Simulation summary

rev-vdW-DF2 predicts that a sheet of SnGeSSe in Pmc21 (4 layers) (remark: doubtful) has a conduction band minimum below the vacuum level of 4.5 eV. revPBE predicts that a neutral Y vacancy in YMgBiSb in P4/nmm (32-atom cell) (remark: doubtful) has a density of states within about 0.4 eV of the Fermi energy of 0.384 states/eV per atom. HSE03 gives a (1 1 0) slab of β-HgS (12.5 Å thick) a conduction band minimum below the vacuum level of 4.9 eV. rSCAN predicts that a free-standing 2D crystal of ordered Hf0.5Zr0.5Se2 in #13 (number of layers: 2) has a calculated minimum vertical band gap of 0.806 eV. HSE06@PBE gives a free-standing 2D crystal of ZrOS in #156 (number of layers: 2) (remark: doubtful) a conduction band minimum below the vacuum level of 2.4 eV. rev-vdW-DF2 predicts that substitutional As on the Se site (next to 6 Bi) in GeBi2Se2Te2 in #160 (substituted fraction x = 1/8) (remark: doubtful: the k-points may have missed a band edge, or a crossing of bands) has a calculated width of the largest electronic gap close to EF of 0.326 eV and a calculated energy separation between the highest filled and lowest empty states of 0.000 eV. DFT (PBEsol) gives a (1 0 0) slab of YTiGe in #129 (6.0 Å thick) a calculated VBM–CBM gap of 0.0 eV. DFT (PBE) predicts that a free-standing 2D crystal of CdMnBrCl3 has a calculated VBM–CBM gap of 1.9 eV. DFT (r2SCAN) gives N substituting for C in TaVC in P3m1 (1 in 9) (remark: doubtful: it includes the strain energy of another functional's geometry) a substitution energy E_sub of -1.3 eV. DFT (PBE) gives a (0 1 0) slab of FeB-type HfSi in #62 (5.6 Å thick) an E_surf of 1.8 J/m². DFT (r2SCAN) gives a (11-20) slab of Pb3C2Ge in #156 (8.0 Å thick) an IP of 4.3 eV. DFT (r2SCAN) gives TaV in Pm-3m a density of states within about 0.4 eV of the Fermi energy of 1.461 states/eV per atom, a Drude plasma energy ħω_p averaged over directions of 8.392 eV and a direction-averaged resistivity scaling figure of merit (ρ0λ) of 3.852 10⁻¹⁶ Ω m².